bcc Mo, migration of the Si_Mo–V_Mo pair, path: the lowest for long-range travel
functional: DFT (r2SCAN)
migration barrier: 1.43 eV

Ta in P42/mnm, Co_i diffusion
functional: PBEsol on r²SCAN geometries
remark: not checked against measurements; activation energies built on it missed their lab check
migration barrier (in all three dimensions): 1.16 eV

diffusion of the Si vacancy along the coincidence interface of tetragonal MoSi2(110) with N-terminated WC-type TaN(0001), near-coincidence 4:9 cell, rotated through 0.1°, TaN layer under 2.8% and 2.5% in-plane strain
functional: RPBE
remark: the same calculation in r2SCAN missed its lab check; an idealized interface
migration barrier (along [-111]): 1.45 eV
migration barrier (in the plane, perpendicular to [-111]): 1.45 eV
migration barrier in the easiest direction minus the bulk's: 0.92 eV
migration barrier in the easiest direction minus the bulk's, plus the segregation energy: -0.68 eV

Cu adatom on Al-terminated θ-CuAl2(211), most stable bulk-truncated termination
functional: RPBE
remark: the same calculation in r2SCAN missed its lab check on pure metals' adatoms; a lower path may exist; this ideal face wouldn't be stable in equilibrium
migration barrier (along [-111]): 0.95 eV
migration barrier (across [-111]): 1.12 eV

wurtzite GaN in P63mc, migration of the Hf_Ga–V_Ga pair, path: the lowest for long-range travel within one plane, charge -2
functional: DFT-PBEsol
remark: not checked against measurements
migration barrier: 2.35 eV

diffusion of the Ru self-interstitial along the coincidence interface of RuAl(110) with Ta-terminated WC-type TaN(0001), matched at 6:10 surface cells, rotated by 24.7°, TaN strained by 1.6% and -0.5%
functional: DFT (r2SCAN)
remark: this method missed its lab check; an idealized interface
migration barrier (along [001]): 1.21 eV
migration barrier (along [1-10]): 1.21 eV
migration barrier in the easiest direction minus the bulk's: 1.14 eV
migration barrier in the easiest direction minus the bulk's, plus the segregation energy: -0.17 eV

TaC in Fm-3m, Al migration by the vacancy mechanism, on C's site, paired with a vacancy of C
functional: optB86b-vdW on r²SCAN geometries
remark: not checked against measurements; activation energies built on it missed their lab check
migration barrier (in all three dimensions): 2.34 eV
top of the highest hop in which the guest moves (above the lowest guest-vacancy pair): 2.24 eV

Cu vacancy on the Al/Cu-terminated (20-1) surface of C2/m CuAl, ideal cut, cell with β = 125°
functional: DFT-PBEsol
remark: the same calculation in r2SCAN missed its lab check on pure metals' adatoms; a lower path may exist; a lower form of the defect may exist; another, rearranged cut of this plane is lower; this ideal face wouldn't be stable in equilibrium
migration barrier (along [0-10]): 1.32 eV
activation energy of diffusion, formation plus migration (along [0-10], stoichiometric crystal at 300 °C): 1.54 eV
migration barrier (across [0-10]): 1.34 eV
activation energy of diffusion, formation plus migration (across [0-10], stoichiometric crystal at 300 °C): 1.56 eV

beta-Ga2O3, Sn_i diffusion, path: the lowest for long-range travel along one line, charge +2
functional: DFT (r2SCAN)
remark: not checked against measurements
migration barrier: 1.17 eV

MoC in P-6m2, Cu diffusion via vacancies, substituting for Mo, as a complex with a vacant Mo site
functional: HSE06 on r²SCAN geometries
remark: not checked against measurements; a hybrid on so coarse a k-mesh is unreliable in a metal; activation energies built on it missed their lab check
migration barrier (within the (001) plane): 2.66 eV

the Si adatom on Ca/Si-terminated CrB-type CaSi(001), ideal cut
functional: DFT (r2SCAN)
remark: this method missed its lab check on pure metals' adatoms; uses lower magnetic states in which it wasn't relaxed; this ideal face wouldn't be stable in equilibrium
migration barrier (along [100]): 1.56 eV
activation energy of diffusion, formation plus migration (along [100], stoichiometric crystal at 300 °C): 1.78 eV

cubic CdTe, H_i diffusion, path: the lowest for long-range travel, charge +1
functional: DFT (r2SCAN)
remark: not checked against measurements
migration barrier: 0.55 eV
migration volume (positive if pressure raises the barrier): -11.3 Å³
slope of the migration barrier with tensile biaxial strain in the (001) plane (minimum over orientations): 2 meV/%
slope of the migration barrier with tensile biaxial strain in the (001) plane (maximum over orientations): 52 meV/%
slope of the migration barrier with tensile strain under uniaxial stress along [110] (minimum over orientations): 1 meV/%
slope of the migration barrier with tensile strain under uniaxial stress along [110] (maximum over orientations): 52 meV/%

diffusion of the Co self-interstitial along the coincidence interface of Si-terminated CoSi2(111) with N-terminated wurtzite AlN(000-1), near-coincidence 9:13 cell, rotated through 13.9°, AlN layer under 0.7% and 0.7% in-plane strain
functional: DFT-PBEsol
remark: the same calculation in r2SCAN missed its lab check; an idealized interface
migration barrier (along [-101]): 1.82 eV
migration barrier (along [1-21]): 1.82 eV
migration barrier in the easiest direction minus the bulk's: -0.76 eV
migration barrier in the easiest direction minus the bulk's, plus the segregation energy: -0.60 eV

Al3Sc in Pm-3m, Ag diffusion via vacancies, substituting for Al, as a complex with a vacant Al site
functional: PBEsol on r²SCAN geometries
remark: not checked against measurements; activation energies built on it missed their lab check
migration barrier (in all three dimensions): 1.09 eV
top of the highest hop in which the guest moves (above the lowest guest-vacancy pair): 1.09 eV

NbC in Fm-3m, W_i diffusion
functional: HSE06 on r²SCAN geometries
remark: not checked against measurements; a hybrid on so coarse a k-mesh is unreliable in a metal
migration barrier (in all three dimensions): 0.36 eV

surface vacancy on fcc Cu(210), bigger slab supercell, 180 atomic sites, without reconstruction
functional: DFT-PBEsol
remark: the same calculation in r2SCAN missed its lab check on pure metals' adatoms; this ideal face wouldn't be stable in equilibrium
migration barrier (along [001]): 0.64 eV
migration barrier (across [001]): 0.76 eV